{"formula": "Al₄AsSb₃", "sg": "Pmm2, no. 25", "xc": "DFT (LDA)", "effective mass of electrons [mₑ]": 0.12}
{"formula": "Rb₄STe", "sg": "R3̄m, no. 166", "xc": "TASK", "effective mass of electrons [mₑ]": 0.40}
{"formula": "BaSrAsI", "sg": "R3m, no. 160", "xc": "hybrid DFT (HSE06)", "effective mass of electrons [mₑ]": 0.45}
{"formula": "GaAl₃Sb₃As", "sg": "R3m, no. 160", "xc": "DFT (r2SCAN)", "effective mass of electrons [mₑ]": 0.10}
{"formula": "Si2SeS3", "sg": "C2", "xc": "DFT-PBEsol", "effective mass of electrons [mₑ]": 0.48}
{"formula": "MgHgZnTe₃", "sg": "Cm, no. 8", "xc": "DFT (r2SCAN)", "effective mass of electrons [mₑ]": 0.11}
{"formula": "Ca2AlTaO6", "sg": "Fm-3m", "xc": "BLYP", "effective mass of electrons [mₑ]": 0.78}
{"formula": "Al4TeS3", "sg": "Cm", "xc": "r²SCAN+D3(BJ)", "remark": "doubtful", "effective mass of electrons [mₑ]": 0.60}
{"formula": "KNa₅H₄F₂", "sg": "Cmmm, no. 65", "xc": "vdW-DF-cx", "remark": "doubtful", "effective mass of electrons [mₑ]": 0.60}
{"formula": "BaMgZrSe4", "sg": "P4/nbm", "xc": "DFT (r2SCAN)", "effective mass of electrons [mₑ]": 0.88}
{"formula": "Li₂ZnSiTe₄", "sg": "I4̄2m, no. 121", "xc": "DFT-PBEsol", "effective mass of electrons [mₑ]": 0.23}
{"formula": "ScGaAlN₃", "sg": "I4mm, no. 107", "xc": "DFT-PBEsol", "remark": "doubtful", "effective mass of electrons [mₑ]": 0.25}
{"formula": "K₄Ca₂Cd₂Bi₃Sb", "sg": "Fmm2, no. 42", "xc": "DFT-PBEsol", "effective mass of electrons [mₑ]": 0.06}
{"formula": "Ag₂In₂TeSe₃", "sg": "C2, no. 5", "xc": "r²SCAN+D3(BJ)", "effective mass of electrons [mₑ]": 0.06}
{"formula": "Ir₄BiSb₃P₄", "sg": "P1, no. 1", "xc": "DFT-PBEsol", "effective mass of electrons [mₑ]": 0.39}
{"formula": "MgHg₃S₄", "sg": "P3m1, no. 156", "xc": "GLLB-SC", "effective mass of electrons [mₑ]": 0.09}